Calculated properties

According to r2SCAN meta-GGA, NaInF2Cl2 (P4/mmm) has a computed smallest direct gap of 4.067 eV.

According to DFT-LDA, CuAgZnSnS4 (I-4) has a lowest optical phonon at the zone centre (negative if imaginary) of 55.50 cm⁻¹.

At the PBEsol+DMFT level, NaRhSe2 (P-3m1) shows a largest lasting moment of a d shell in the paramagnet of 0.042 μB and a largest instantaneous moment of a d shell of 1.166 μB.

According to PET-OMAD-S (machine-learned potential), Pt₂AgCu₅ (I4/mmm, no. 139) has a formation energy of -0.06 eV/atom.

At the DFT (PBEsol) level, GeSiO₄ (Cmmm, no. 65) (under biaxial strain of -2% in the (001) plane) shows a computed band gap of 3.33 eV.

At the r2SCAN+SOC level, Hf₃TiC₂Ge₂ (P3m1, no. 156) (remark: doubtful) shows a density of states within about 0.2 eV of the Fermi level of 0.348 states/eV per atom.

At the r2SCAN meta-GGA level, Cs2MgI3Br (Immm) shows a static dielectric constant of 8.0.

According to r2SCAN meta-GGA, PbGe₂ (Imm2, no. 44) (remark: without LO-TO splitting) has a highest zone-center phonon frequency of 249 cm-1.

At the DFT-LDA level, Hf3ZrO (Pm-3m) shows a formation energy of -1.25 eV/atom.

According to r2SCAN meta-GGA, tetragonal SrMoO₄ (under biaxial strain of +4.5% in the (100) plane) has a lattice constant c of 12.52 Å, a density of 4.471 g/cm³, a mean distance to the nearest neighbour of 1.918 Å, a shortest distance from Mo to its first shell of neighbours of 1.773 Å, a longest distance from Mo to its first shell of neighbours of 1.781 Å and a strain normal to the (100) plane of -4.023 %. As measured, unstrained SrMoO4 (scheelite type, I41/a) has a = 5.38, c = 11.97 Å. As measured, unstrained SrMoO4 (scheelite, I41/a) has a density of 4.662 g/cm³.

According to PET-OMat-S (machine-learned potential), Au₂InGaSeTe₃ (P1, no. 1) (at 6 gigapascals) (remark: without LO-TO splitting) has a highest zone-center phonon frequency of 243 cm-1.

According to r2SCAN meta-GGA, LiTiPdTl (F-43m, no. 216) has a mean electron effective mass of 1.70 m_e.